DFT results

Calculations on a-Al₂₃.₃B₁₃.₄Zr₂.₈O₆₀.₆ with DFT (r2SCAN) (remark: a learned potential made the glass) yield a static relative permittivity of 7.79.

With r2SCAN+rVV10, we obtain for amorphous Sb30S70 (remark: a learned potential made the glass) a mass density (ρ) of 3.612 g cm⁻³, a modulus of elasticity in tension of 18.3 GPa, an average coordination number Z of 2.41 and a per-atom formation energy of -0.114 eV atom⁻¹.

With DFT (r2SCAN), we obtain for amorphous Si51B39P10 oxide (remark: a learned potential made the glass) a static relative permittivity of 3.82.

Calculations on a-Zn₂₀.₈Si₉.₄W₇.₅O₆₂.₃ with r2SCAN+rVV10 (remark: a learned potential made the glass) yield a mass density (ρ) of 4.990 g cm⁻³, a modulus of elasticity in tension of 66.4 GPa, a ⟨CN_cation⟩ of 4.36, an avg. bond length of 1.868 Å and a per-atom formation energy of -2.18 eV atom⁻¹.